Crystal & Case & Functional & Remark & Isotropic part of the ¹¹⁵In hyperfine tensor [MHz] & Principal value of A(¹¹⁵In) with the smallest magnitude [MHz] & Second-strongest principal hyperfine coupling to the indium-115 nucleus [MHz] & Principal hyperfine parameter A$_{ii}$ of ¹¹⁵In (largest in magnitude) [MHz] \\
\hline
low-density a-InGaZnO$_4$ (ρ = 4.75 g/cm³) & In atom (neighbours O at 2.07, 2.08, 2.15, 2.18 and 2.36 Å; nearest metal Zn at 3.04 Å; 2.5 Å from the defect) at an O vacancy (charge +1; the missing O was bonded to 2 In and 1 Zn; nearest metals In at 2.0 Å, In at 2.5 Å, Zn at 2.7 Å, Ga at 3.3 Å and In at 3.6 Å) & HSE06 on r2SCAN geometries & not checked against measurements; a learned potential made the glass; this method's Ga and In couplings were 30 to 70% too small in two measured radicals; the isotropic part lacks core polarization; this form is never the stable one in HSE06 & 20.2 & 16.4 & 17.2 & 27.0 \\